orthorhombic Mo8AlCdGe2C4 [Imm2, no. 44] by SOGGA11 => electronic density of states near the Fermi level (within about 0.4 eV) 0.553 states/eV per atom
tetragonal MgWRh6 [P4/mmm, no. 123], molybdenum substitutional on tungsten (MoW), on 1 of 4 sublattice sites by r2SCAN+SOC => electronic density of states near the Fermi level (within about 0.4 eV) 0.800 states/eV per atom